Formula; Space group; Method; Lattice constant a [Å]; Unit cell dimension c [Å]
trigonal GaAl2P2Sb; P3m1; PBEsol; 4.016; 9.919